{"formula": "LaRu3Si2", "sg": "P6/mmm, No. 191", "case": "+4.5% (0001) biaxial strain", "xc": "DFT (r2SCAN)", "density of states within about 0.2 eV of the Fermi energy [states/eV per atom]": 0.446}
{"formula": "FeNiB2", "sg": "Pmc2_1, No. 26", "case": "under uniaxial strain of -0.75% in the [100] direction", "xc": "DFT (PBE)", "remark": "doubtful", "density of states within about 0.2 eV of the Fermi energy [states/eV per atom]": 0.311}
{"formula": "Pb", "sg": "Fm-3m, No. 225", "xc": "PBEsol+SOC", "density of states within about 0.2 eV of the Fermi energy [states/eV per atom]": 0.531, "Fermi velocity averaged over the Fermi surface [10⁵ m/s]": 12.88}
{"formula": "VNbS4", "case": "isolated sheet, -1% uniaxial strain along the shortest lattice vector", "xc": "DFT (LDA)", "density of states within about 0.2 eV of the Fermi energy [states/eV per atom]": 0.901, "maximum atom-resolved spin moment [μB]": 0.001}
{"formula": "TiCrAlC", "sg": "P-3m1, No. 164", "case": "-2% (0001) biaxial strain", "xc": "DFT (PBE)", "density of states within about 0.2 eV of the Fermi energy [states/eV per atom]": 0.498, "E_strained − E_unstrained [meV/atom]": 10.69, "direction-averaged in-plane stress σip (positive for tension) [GPa]": -6.940}
{"formula": "MnFeAl2Sn2", "sg": "P-4m2", "case": "-3.6% biaxial strain in the (001) plane", "xc": "r²SCAN+rVV10", "density of states within about 0.2 eV of the Fermi energy [states/eV per atom]": 0.530, "spin polarization P close to the Fermi level [%]": -43.44, "maximum atom-resolved spin moment [μB]": 2.882}
{"formula": "InSbPAs", "sg": "Pmm2, No. 25", "case": "-1.5% (010) biaxial strain", "xc": "DFT (PBE)", "remark": "doubtful: the k-mesh, or the interpolation on it, may be too coarse", "density of states within about 0.2 eV of the Fermi energy [states/eV per atom]": 0.255, "Fermi velocity averaged over the Fermi surface [10⁵ m/s]": 6.276}
{"formula": "WMo2", "sg": "Fmmm, No. 69", "xc": "DFT (LDA)", "density of states within about 0.2 eV of the Fermi energy [states/eV per atom]": 0.548, "Fermi velocity averaged over the Fermi surface [10⁵ m/s]": 7.791}